{"formula": "AgLi2Na3Sb2", "sg": "P3m1, No. 156", "xc": "GGA-PBEsol", "remark": "doubtful: the cell and its end members may not have kept one structure", "enthalpy of mixing ΔH_mix from the P63/mmc end members Na2LiSb and Ag2LiSb [meV atom⁻¹]": 8.013}